Computed values

| crystal | system | theory | remark | result |
|---|---|---|---|---|
| Se-substituted SiGe (F-43m, Si-site dopant fraction 6.25%, dopant concentration 1.5×10²¹ cm⁻³) | ordered alloy, periodic array of neutral dopants, at the undoped r2SCAN lattice, site symmetry -43m, no spin-orbit coupling | r2SCAN meta-GGA | not checked against measurements; its carriers are neither clearly free nor bound | change in VBM energy due to doping, with the host atom cores as reference -0.193 eV; spectral weight retained by the valence band edge 92 %; Se character of the VBM 4.0 % |
| AlN:O (P63mc, [O] = 1.3×10²¹ cm⁻³, 2.78% of N sites) | periodic array of neutral dopants, at the undoped r2SCAN lattice, no spin-orbit coupling | r2SCAN meta-GGA | not checked against measurements | change in VBM energy due to doping, with the host atom cores as reference -0.059 eV; spectral weight retained by the valence band edge 97 %; O character of the VBM 0.4 %; shift of the conduction band minimum on doping, referenced to the host atomic cores -0.278 eV; fraction of spectral weight preserved at the conduction band edge 90 %; O contribution to the conduction band minimum 5.2 % |